DFT results

When the reaction H2O → OH* + H* (dissociative adsorption) on clean, OH-free siloxane surface of α-quartz SiO$_{2}$(0001) (calculated in a cell of 1.44 square nanometers) is calculated with r2SCAN+rVV10 (remark: the saddle covers only part of the step), the μ$_{z}$(TS) − μ$_{z}$(initial surface) per cell with z pointing out of the surface is 0.28 e Å. We ran RPBE on molybdenum in #229 (under uniaxial strain perpendicular to (111), in-plane lattice parameters fixed) and found that its true stress at 1.2% tensile strain is 4.28 GPa, its true stress at 3% tensile strain is 10.0 GPa, its true stress at 6% tensile strain is 17.9 GPa, its true stress at 9% tensile strain is 24.0 GPa and its true stress at 12% tensile strain is 28.7 GPa. We ran rev-vdW-DF2 on SiF(CH$_{3}$)$_{3}$* → Si(CH$_{3}$)$_{3}$* + F* on W(110) (remark: this method missed its lab check) and found that its intrinsic activation energy of the surface step, from the adsorbed reactant is 0.68 eV and its transition-state level on the energy profile, with the gas-phase reactant as zero is 0.14 eV. When an In atom (bonded to 5 O at 2.05 to 2.29 Å) in amorphous In-Ga-Zn oxide (In:Ga:Zn = 10:1:1) (defect-free, quenched sample 1) is calculated with r²SCAN (remark: such values missed their lab check, which had only other elements; a learned potential made the glass), the ¹¹⁵In NQCC (C_Q) is 193 MHz and the asymmetry η$_{Q}$ of the quadrupole coupling tensor is 0.39. When the gas-phase ion-pair formation e⁻ + MoOBr3 → MoBr3⁺ + O⁻ + e⁻ is calculated with B2GP-PLYP-D3(BJ)//ωB97X-D3(BJ) (remark: not checked against measurements), the E$_{th}$ (thermochemical, 0 K) is 13.52 eV. We ran r2SCAN+rVV10 on a Cl atom (bonded to Ga; accepting an H bond from O; one of 3 alike) of intact adsorbed GaCl3 on amorphous Al2O3 with 7.2 OH per nm² (coverage 0.90 per nm²) (remark: one small patch, and a learned potential made the glass; the surface is metastable, as it has a lower form; a bond of the surface opens) and found that its length of the Cl–Ga bond is 2.16 Å, its acceptor···H separation in the H bond accepted from O–H is 2.38 Å and its z − z(top heavy atom of the adsorbate-free surface) is 1.9 Å. We ran HSE06 on r2SCAN+rVV10 geometries on wurtzite-type AlN with zinc substituted on 25% and tantalum on 12.5% of the cation sites (fully relaxed, single Al$_{30}$Zn$_{12}$Ta$_{6}$N$_{48}$ SQS) (remark: this method missed its lab check) and found that its calculated bandgap (counting any defect levels) is 2.30 eV. When the gas-phase dissociative electron attachment e⁻ + SbMe2(SMe) → SbMe(SMe) + CH3⁻ is calculated with r2SCAN-D4//ωB97X-D3(BJ) (remark: not checked against measurements), the E$_{th}$ (thermochemical, 0 K) is 2.29 eV. We ran r2SCAN ΔSCF on an O atom (of a hydroxyl; neighbours Zn at 1.97 Å (which has 4 O), In at 2.23 Å (6 O), In at 2.30 Å (5 O); H at 0.987 Å; 0.99 Å from the defect) at interstitial H (charge -1; as a hydroxyl; nearest metals Zn at 2.5 Å, Ga at 2.8 Å, In at 2.8 Å, In at 3.0 Å and In at 3.0 Å) in amorphous mixed oxide of indium, gallium and zinc in the atomic proportions 2:1:1 (remark: a learned potential made the glass; it may ionize in a larger cell; metals trap two of the electrons, and in HSE06 such forms are almost never as stable as charge +1; without the cell's charged background, about 0.2 eV higher per unit of positive charge) and found that its O 1s BE shift vs. mean O BE of the defect-free film is 0.64 eV. We ran ωB97M-V without VV10//ωB97X-D3(BJ) on gaseous PdF4 (name: palladium tetrafluoride) and found that its permanent electric dipole moment is 0.01 D. When MoO$_{2}$Cl$_{2}$ adsorbate on Si(111) with a complete Si–Cl termination layer (non-dissociative adsorption, θ = 0.87 nm⁻²) is calculated with ωB97M-V//r2SCAN+rVV10 (remark: not checked against measurements), the adsorption energy, defined as E(adsorbate/surface) − E(surface) − E(free adsorbate) is -0.34 eV. When an O vacancy in amorphous InGaZnO4 of low density (5.24 g/cm³) (168-atom sample no. 6, Fermi level at the conduction band minimum, against ½O2) is calculated with DD-PBE0 (remark: a learned potential made the glass; not checked against measurements; corrected for the glass's own relaxation), the site-minimum formation energy, charge +2 is 3.76 eV. When Ir(111) with adsorbed SiH$_{3}$ and no other surface species or termination layer (non-dissociative adsorption, θ = 0.98 nm⁻²) is calculated with r2SCAN+rVV10 (remark: at best metastable, as a reacted form is lower in r2SCAN+rVV10), the shortest adsorbate–surface Si–Ir distance is 2.38 Å and the largest change in Si-H bond length on adsorption is 0.011 Å. When a Ti atom (bonded to 6 N at 2.11 to 2.14 Å; 4.3 Å into the electrode from the electrode's outer plane) in a stack of amorphous Ta2O5 between TiN(001) electrodes with 5.2 more O per nm² is calculated with PBEsol ΔSCF on r2SCAN geometries (remark: atoms' shifts narrowly missed their lab check; one small model of the interface), the Ti 2p3/2 binding energy relative to the Fermi level, calibrated to one measured line is 455.48 eV, the E$_{B}$(Ti 2p) − mean E$_{B}$(Ti 2p, electrode interior) is -0.02 eV, the Ti 2p core-level shift in the initial-state approximation, referenced to the mean line inside the electrode is -0.02 eV and the final-state contribution to the Ti 2p core-level shift relative to the mean line inside the electrode is 0.00 eV. When tetragonal (P42/nmc) HfO2 with Er on 6.25% of the cation sites and compensating vacancies on 1.56% of the O sites (stress-free, one quasi-random Hf30Er2O63 cell) is calculated with HSE06 (remark: not checked against measurements; the tetragonal cell is distorted, and is tetragonal only on average; 4f levels left out), the calculated bandgap (counting any defect levels) is 6.05 eV. We ran optB88-vdW//rev-vdW-DF2 on NH3 adsorbed on Al/Co-terminated CoAl(110) (remark: the same calculation in rev-vdW-DF2 missed its lab check) and found that its energy of adsorption (negative = exothermic) is -0.92 eV.